crystal & system & theory & remark & result \\
\hline
bare W(110) & reaction Hf(NMe2)4 → C8H23HfN4* + H* (by C-H scission; Hf(NMe2)4 = tetrakis(dimethylamido)hafnium) at a full inhibitor layer of butanal (bound by butanal → C4H7O* + ½ H2; 4.0 per nm²), 1.48 nm² cell, gas at 10 Pa & transition-state theory on rev-vdW-DF2//r2SCAN+rVV10 & not checked against measurements; a product has no bond to the surface, and might desorb; an unconfirmed saddle; with estimated vibrations & lg(k_rev/s⁻¹), T = 250 °C 5.2 \\
amorphous HfO₂ with 6.7 OH/nm² & reaction [C2H3O2]* + HfCl4 → Cl* + [C2H3O2]HfCl3* at a full inhibitor layer of acetic acid (bound by AcOH + OH* → C2H3O2* + H2O; 6.7 per nm²), less one molecule per cell,, 1.19 nm² supercell, gas pressure 10 Pa & transition-state theory on r2SCAN+rVV10 & not checked against measurements; an unconfirmed saddle; in the adsorbed product the ligand only bridges to the surface; one patch of a glass that a learned potential made; with estimated vibrations & lg(k_rev/s⁻¹), T = 250 °C 0.8 \\
pristine (100) surface of TiN & reaction [C4H9S]* + WCl5 → Cl* + [C4H9S]WCl4 at a full inhibitor layer of butanethiol (bound by BuSH → C4H9S* + ½ H2; 5.6 per nm²), less one molecule per cell,, 1.78 nm² supercell, gas pressure 10 Pa & transition-state theory on optB88-vdW//r2SCAN+rVV10 & not checked against measurements; from a constrained structure, not a true saddle; in the adsorbed product the ligand only bridges to the surface; other bonds change too; the reference layer relaxed to a lower form; the top may be a constrained point on the way into the layer; with estimated vibrations & lg(k_rev/s⁻¹), T = 400 °C 6.2 \\
Mo(110) (clean surface) & reaction MoO2Cl2 → MoOCl2* + O* at a full inhibitor layer of acetylacetone (enol) (bound by Hacac → C5H7O2* + ½ H2; 3.3 per nm²), 1.54 nm² supercell, gas pressure 10 Pa & transition-state theory on optB88-vdW//r2SCAN+rVV10 & not checked against measurements; from a constrained structure, not a true saddle; the inhibitors move aside, over an unknown barrier; the top may be a constrained point on the way into the layer; with estimated vibrations & lg(k_rev/s⁻¹), T = 400 °C 0.9 \\
Ru(0001) (clean surface) & reaction Ru(EtCp)(dmpd) → C14H19Ru* + H* (by C-H scission; Ru(EtCp)(dmpd) = (2,4-dimethylpentadienyl)(ethylcyclopentadienyl)ruthenium), 1.01 nm² supercell, gas pressure 10 Pa & transition-state theory on rev-vdW-DF2//r2SCAN+rVV10 & this method missed its lab check on sticking probabilities; a lower path may exist & lg(k_rev/s⁻¹), T = 250 °C 5.4; log10 of the probability of reaction per gas-surface collision at 250 °C 0.0 \\
amorphous Si₃N₄ film surface with NH₂ and NH site densities of 4.3 and 4.3 nm⁻², respectively & reaction N-H* + Si2Cl6 → N-Si(SiCl3)Cl2* + HCl, 1.16 nm² supercell, gas pressure 10 Pa & transition-state theory on ωB97M-V//r2SCAN+rVV10 & r2SCAN+rVV10 missed its lab check on sticking probabilities; its edge-sharing tetrahedra may be unusually reactive; one patch of a glass that a learned potential made; the adsorbed by-product has given its proton to another atom; the slab has a lower form & lg(k_rev/s⁻¹), T = 250 °C 5.3 \\